rhombohedral BiSbSeTe2 in R3m, #160, nanosheet, 2 layers
functional: PBE+D3(BJ)
cleavage energy E_cl: 0.45 J/m2

rhombohedral Cd2I3Cl in R-3m, #166, nanosheet, 3 layers
functional: r²SCAN+D3(BJ)
cleavage energy E_cl: 0.18 J/m2